Calculated properties

Task: estimate the r2SCANh result for TaLiO2 [P6_3/mmc, No. 194].
Answer: calculated minimum direct energy gap 2.69 eV, bandgap calculated with spin–orbit coupling (SOC) 2.46 eV, D_calc 9.69 g/cm^3 and energy above the lowest-energy combination of other phases -34 meV/atom

Task: estimate the HSE06 hybrid DFT result for RuS2 [I-4m2, No. 119].
Answer: calculated minimum direct energy gap 1.14 eV
In experiments on RuS2 (Pa-3), the smallest direct gap is 1.85 eV.

Q: What does HSE06 hybrid DFT give for LiAuI4 [P-1]?
A: The calculated minimum direct energy gap is 1.44 eV.

Task: estimate the HSE06 hybrid DFT result for RuBiSe [P2_1/c, No. 14].
Answer: calculated minimum direct energy gap 1.01 eV

Q: What does HSE06 hybrid DFT give for double perovskite ScAgCs2Br6?
A: The calculated minimum direct energy gap is 4.30 eV.

Task: estimate the HSE06 hybrid DFT result for perovskite-type TiAgO2F.
Answer: calculated minimum direct energy gap 2.77 eV

Task: estimate the r2SCAN+U result for LiGeSbO4 [P1].
Answer: calculated minimum direct energy gap 3.76 eV

Task: estimate the r2SCAN+rVV10 result for Na2PdO3 [C2/m].
Answer: calculated minimum direct energy gap 1.66 eV

Task: estimate the HSE06 hybrid DFT result for Al2TeS2 [I41md].
Answer: calculated minimum direct energy gap 3.64 eV

Task: estimate the HSE06 hybrid DFT result for ordered Hf1.5Zr1.5N4 [R-3m, No. 166].
Answer: calculated minimum direct energy gap 1.90 eV

Task: estimate the r2SCAN+rVV10 result for BaTcCl6 [I-4].
Answer: calculated minimum direct energy gap 1.95 eV

Task: estimate the HSE06 hybrid DFT result for LiSmS2 [R-3m] (remark: 4f levels left out).
Answer: calculated minimum direct energy gap 3.49 eV